Calculated properties

With r²SCAN, we obtain for Mg2MnPd6 (P42/mnm) a nearest neighbours (Mn–Pd) of 2.61 Å and a nearest neighbours (Mg–Pd) of 2.67 Å.
Calculations on Na3La2B3O9 (Amm2) with r²SCAN yield a gap slope with pressure of 39.4 meV/GPa, a calculated gap slope with log volume of -3.33 eV, a calculated least direct gap slope with log volume of -3.33 eV and a hydrostatic bulk modulus of 84.4 GPa.
With r²SCAN, we obtain for Al15GaCu4La5 (I4mm) a mean Bader charge (La) of 1.36 e, a mean Bader charge (Cu) of -2.19 e, a mean Bader charge (Ga) of -2.08 e and a mean Bader charge (Al) of 0.27 e.
With r²SCAN, we obtain for IrRhY2B2N2 (P-4m2) an elastic constant (C11) of 300 GPa, an elastic constant (C12) of 144 GPa, an elastic constant (C13) of 163 GPa, an elastic constant (C33) of 384 GPa, an elastic constant (C44) of 103 GPa and an elastic constant (C66) of 142 GPa.
Calculations on PdBaF6 (R-3) with r²SCAN yield a gap slope with pressure of -24.0 meV/GPa, a calculated gap slope with log volume of 0.56 eV, a calculated least direct gap slope with log volume of 0.35 eV and a hydrostatic bulk modulus of 23.2 GPa.
With r²SCAN, we obtain for IrRhHf2Ge2 (Pmc2_1) a colour CIELAB (L*) of 76, a colour CIELAB (a*) of 2, a colour CIELAB (b*) of 5 and a colour CIELAB (C*) of 6.
Calculations on In3Cu7Y2 (P2/m) with r²SCAN yield an electrons per atom (filled shells, Y 4d) of 2.1, a band centre from the Fermi level (filled shells, Y 4d) of -2.17 eV, an electrons per atom (filled shells, Cu 3d) of 9.7, a band centre from the Fermi level (filled shells, Cu 3d) of -3.11 eV, an electrons per atom (filled shells, In 5s) of 1.2 and a band centre from the Fermi level (filled shells, In 5s) of -6.29 eV.
With r2SCAN+U, we obtain for monoclinic WFeSr2O6 a shear modulus of 52.4 GPa, a Young's modulus of 140 GPa, a Poisson ratio of 0.34, a density of 6.69 g/cm³, a hydrostatic bulk modulus of 141 GPa and a universal anisotropy index of 0.26.